Computed values

According to PBEsol, the (101) surface of BaZn2Sb2 [Pnma] has an E_vac − E_F of 3.39 eV.
At the r²SCAN+rVV10 level, defect chalcopyrite cadmium indium selenide [No. 82] shows a total (electronic + ionic) dielectric constant of 10.1.
According to r2SCAN, orthorhombic CaIrIn4 [No. 51] has a crystal density of 8.26 g cm⁻³, a decomposition energy (negative if stable) of -17 meV per atom, a cohesive energy E_c of 3.59 eV per atom and a DOS at E_F of 0.21 per eV per atom.
According to r²SCAN+rVV10, the (110) surface of ZnScGaO4 [P4322] (remark: may be polar) has a surface energy per unit area of 1.96 J/m2.
At the r²SCAN+rVV10 level, tetragonal Li2GaBS4 [No. 82] shows a net magnetic moment μ of 0.00 μB/atom.
At the AMSET without the carriers' screening of phonons (r²SCAN's bands fitted to HSE06's, with spin-orbit coupling) level, cubic K3AsSe3 [No. 198] shows a μ_h (AMSET, 600 K) of 0.0 cm²/Vs, a (S²σ)_max for hole doping (AMSET, T = 600 K) of 0.3 μW/(cm K²), an AMSET thermopower at 600 K for 10¹⁹ cm⁻³ hole doping of 555 μV/K, a figure of merit zT at 600 K and optimal hole doping, using an assumed value of κ_l of 0.02, an AMSET hole mobility along the second-best axis at 600 K of 0.0 cm²/Vs and an inverse hole lifetime due to polar phonons in the impurity-free crystal at 600 K of 1347.7 per ps.
At the DFT (HSE06) level, rhombohedral SrNi4O8 [No. 166] (start: HSE06) shows a HSE06 generalized Kohn–Sham gap underlying the G₀W₀ calculation of 1.66 eV.
At the r2SCAN level, monoclinic calcium selenite [No. 14] shows a modulus of elasticity in shear of 36 GPa and a Young's modulus E of 91 GPa.
At the r2SCAN level, tetragonal AgHg2GaS4 [No. 121] shows a r2SCAN electronic dielectric constant of 7.91.
At the r2SCAN level, the (310) surface of Mg2Ga5 [I4/mmm] shows a surface energy per unit area of 0.79 J/m2.
At the r2SCAN level, the (100) surface of MgAl2O4 spinel [Fd-3m] shows a surface energy per unit area of 1.41 J/m2. As measured, MgAl2O4 (spinel, Fd-3m) has a mean surface energy of 1.8 J/m² (surface enthalpy, average over faces, derived indirectly, oxide melt solution calorimetry).
At the r2SCAN level, orthorhombic Pt3Cu4Zn [No. 71] shows a computed bandgap energy of 0.00 eV.